NdSF (Cmme) by HSE06 -> max. atomic spin moment m_s 2.938 Bohr magnetons
InCuPd4 (P3m1, no. 156) by HSEsol (remark: doubtful) -> max. atomic spin moment m_s 0.448 Bohr magnetons
FeBiB2O6 (R-3, no. 148), lattice parameters set to YFeB2O6 values by PBEsol+U -> max. atomic spin moment m_s 4.338 Bohr magnetons
MnS (Cmc21), on the lattice of MnSe by HSE06 -> max. atomic spin moment m_s 4.590 Bohr magnetons [experiment: unstrained MnS (α, Fm-3m): ordered moment = 5 μB (for Mn, 4.2 K)]